DFT results

Within RPBE, RuNi (space group R3̄m) is found to have an electronic DOS in a window of about ±0.2 eV centered on the Fermi energy of 1.391 states/eV per atom and an avg. Fermi velocity v_F of 3.545 10⁵ m/s. Within DFT (PBE), Mo₆NiRh (space group Pm3̄) (+1% isotropic strain within the (110) plane) is found to have an electronic DOS in a window of about ±0.2 eV centered on the Fermi energy of 1.265 states/eV per atom, an energy relative to the unstrained structure of 3.252 meV atom⁻¹ and an average in-plane stress (σ_xx + σ_yy)/2 (tensile > 0) of 3.611 GPa. Within PBEsol+U, WTiO₄ (space group I4̄m2) (+3% equibiaxial strain in (001), other strain components zero) is found to have an electronic DOS in a window of about ±0.2 eV centered on the Fermi energy of 0.427 states/eV per atom. Within DFT (LDA), PdNiAgIn₂ (space group P3m1) (+1.5% equibiaxial strain in (0001), other strain components zero) is found to have an electronic DOS in a window of about ±0.2 eV centered on the Fermi energy of 0.523 states/eV per atom. B2 RuAl (space group Pm3̄m) was studied in DFT (r2SCAN), where its electronic DOS in a window of about ±0.2 eV centered on the Fermi energy equals 0.757 states/eV per atom, its avg. Fermi velocity v_F equals 5.815 10⁵ m/s, its directionally averaged bare plasma frequency equals 8.038 eV and its direction-averaged resistivity scaling figure of merit (ρ_0λ) equals 5.543 10⁻¹⁶ Ω m². Within DFT (PBE), Hf3ZrC3N (space group Pmmm) is found to have an electronic DOS in a window of about ±0.2 eV centered on the Fermi energy of 0.182 states/eV per atom. Within DFT (LDA), MgAl (space group R3̄m) ([11̄00] axis strained uniaxially by -3%) is found to have an electronic DOS in a window of about ±0.2 eV centered on the Fermi energy of 0.420 states/eV per atom, an avg. Fermi velocity v_F of 11.46 10⁵ m/s, an energy relative to the unstrained structure of 4.605 meV atom⁻¹ and a σ (uniaxial, tension positive) of -2.556 GPa. Within DFT (r2SCAN), an ultrathin sheet of TiSe₂ (biaxially strained in plane by -2%) is found to have an electronic DOS in a window of about ±0.2 eV centered on the Fermi energy of 0.237 states/eV per atom, an energy relative to the unstrained structure of 10.21 meV atom⁻¹ and a mean in-plane stress (σ_xx + σ_yy)/2 (negative in compression) of -1.825 N/m. Within optB88-vdW, Fe₄CoPt₂Ni (space group Cm) (-2.25% equibiaxial strain in (001), other strain components zero) is found to have an electronic DOS in a window of about ±0.2 eV centered on the Fermi energy of 0.947 states/eV per atom, a spin polarization near the Fermi level of -11.52 % and a maximum atom-resolved spin moment of 2.548 μB. Al₄N₂PAs (space group Pm) was studied in revTPSS, where its electronic DOS in a window of about ±0.2 eV centered on the Fermi energy equals 0.085 states/eV per atom. Hf₂CN (space group R3̄m) (+3% isotropic strain within the (112̄0) plane) was studied in revTPSS, where its electronic DOS in a window of about ±0.2 eV centered on the Fermi energy equals 0.238 states/eV per atom and its avg. Fermi velocity v_F equals 8.663 10⁵ m/s. Within DFT (LDA), TiNiGe₂ (space group Pmn2₁) is found to have an electronic DOS in a window of about ±0.2 eV centered on the Fermi energy of 0.414 states/eV per atom. Within DFT (PBE), L12 TiCo₃ (-1% isotropic strain within the (110) plane) is found to have an electronic DOS in a window of about ±0.2 eV centered on the Fermi energy of 1.209 states/eV per atom, an avg. Fermi velocity v_F of 2.418 10⁵ m/s and a maximum atom-resolved spin moment of 1.000 μB. BiAlPAs (space group R3m) was studied in DFT (PBEsol), where its electronic DOS in a window of about ±0.2 eV centered on the Fermi energy equals 0.282 states/eV per atom. Within AM05, Ag2FBr (space group Amm2) (at 12 GPa) is found to have an electronic DOS in a window of about ±0.2 eV centered on the Fermi energy of 0.029 states/eV per atom. Within DFT (LDA), HfZrTiSe₆ (space group P3m1) (remark: doubtful) is found to have an electronic DOS in a window of about ±0.2 eV centered on the Fermi energy of 0.474 states/eV per atom.